monoclinic GaAlSb2 [#8] by PBE (remark: doubtful: the gap is so narrow that the bands may be inverted) → hole eff. mass (directional harmonic avg.) 0.080 m₀
NbO2 [I41/a], +1.5% biaxial strain in the (001) plane by PBEsol → relative change in the (001) interplanar spacing -1.278 %